Calculated properties

TiWSi4 (F222)
functional: SCAN
density of states within about 0.2 eV of the Fermi level: 0.292 states/eV per atom

trigonal CoCu2Ni (P3m1, #156), (0001)-plane biaxial strain: -1.6%
functional: PBEsol
volume: 11 Å³ per atom